DFT results

formula  system  method  remark  log10 of the reaction rate per free site in s⁻¹ from the gas phase at 1 Torr and 25 °C  log10 of the reaction rate per free site in s⁻¹ from the gas phase at 1 Torr and 250 °C  log10 of the reaction rate per free site in s⁻¹ from the gas phase at 1 Torr and 600 °C
α-cristobalite SiO2(101) with 4.9 single silanols per nm²  etch step (*O)SiF3 + H2O(g) → *OH + SiF3(OH)(g) (H2O breaking the last Si-O back bond), 1.63 nm² cell  transition-state theory on RPBE//r2SCAN+rVV10  r2SCAN+rVV10 missed its lab check on barriers  -20.4  -11.2  -6.1